Calculated properties

reconstructed bare monoclinic HfO2(001) with O then replaced by 2 Cl at 2.8 per nm², recoil ejection of HfCl from the surface, single trajectory, 12.06 eV kick to the whole HfCl group along the outward normal (3 Hf-O and 1 Hf-Cl surface bonds, Hf 2.27 Å below the topmost atom), 1.06 nm² cell at 0 K, fragment taken as the kicked atoms with the ligands they carried, less any lost on the way by r2SCAN molecular dynamics (remark: may be off, as the trajectory didn't conserve energy well) → sphere-projected magnetic moment of the leaving fragment at 238 fs 0.00 μB
initially bare Al(111), then modified (added O: 7.3 per nm²), recoil ejection of AlO from the surface, kick along the outward normal to the group AlO as a whole with ligands that it shared with its neighbours, which has 8 Al-Al, 1 Al-O and 2 O-Al bonds to the surface and whose Al lies 0.70 Å below the highest atom, 0.83 nm² cell at 0 K, one trajectory after a recoil of 11.66 eV, the departing fragment being the kicked atoms with any ligands that hung on them, less any that have broken away by r2SCAN molecular dynamics → sphere-projected magnetic moment of the leaving fragment at 7.49 fs 0.00 μB, sphere-projected magnetic moment of the leaving fragment at 15.02 fs 0.00 μB, sphere-projected magnetic moment of the leaving fragment at 22.64 fs 0.00 μB, sphere-projected magnetic moment of the leaving fragment at 32.08 fs 0.00 μB, sphere-projected magnetic moment of the leaving fragment at 43.81 fs 0.00 μB, sphere-projected magnetic moment of the leaving fragment at 56.53 fs 0.00 μB
H/Si0.5Ge0.5(100)-(2×1) (1 H per dimer atom) + HF (2.4 nm⁻²), recoil ejection of F from the surface, kick along the outward normal to the F atom, which has 1 F-Si bond to the surface and is outermost, 1.22 nm² cell at 0 K, one trajectory after a recoil of 5.374 eV, the departing fragment being the kicked atoms with any ligands that hung on them, less any that have broken away by r2SCAN molecular dynamics (remark: may be off, as the trajectory didn't conserve energy well) → sphere-projected magnetic moment of the leaving fragment at 7.6 fs 0.00 μB, sphere-projected magnetic moment of the leaving fragment at 16.44 fs 0.00 μB, sphere-projected magnetic moment of the leaving fragment at 32.94 fs 0.00 μB, sphere-projected magnetic moment of the leaving fragment at 112.44 fs 0.05 μB
initially clean W(110) surface with Cl at a coverage of 7.1 × 10¹⁴ cm⁻², recoil ejection of W from the surface, kick along the outward normal to the W atom, which has 10 W-W and 2 W-Cl bonds to the surface and lies 1.93 Å below the highest atom, 0.85 nm² cell at 0 K, one trajectory after a recoil of 13.18 eV, the departing fragment being the kicked atoms with any ligands that hung on them, less any that have broken away by r2SCAN molecular dynamics → sphere-projected magnetic moment of the leaving fragment at 15.07 fs 0.00 μB, sphere-projected magnetic moment of the leaving fragment at 31.36 fs 0.98 μB, sphere-projected magnetic moment of the leaving fragment at 47.26 fs 2.23 μB, sphere-projected magnetic moment of the leaving fragment at 69.23 fs 3.31 μB, sphere-projected magnetic moment of the leaving fragment at 95 fs 3.84 μB, sphere-projected magnetic moment of the leaving fragment at 121.79 fs 4.06 μB